| compound | symmetry | system | theory | magnetic moment [μB per atom] |
|---|---|---|---|---|
| CrCTe | Pmn2$_1$ | +1% biaxial strain in the (010) plane | DFT-PBE | 0.72 |
| ScFe5 | P6/mmm | at 2 GPa | DFT-PBEsol | 1.45 |
| Co$_7$Rh$_3$ | P3m1 | +2% biaxial strain in the (0001) plane, other dimensions held | DFT-PBEsol | 1.25 |
| Fe$_2$ScLiO$_4$ | P4/mmm | at 8 GPa | DFT-PBE | 0.66 |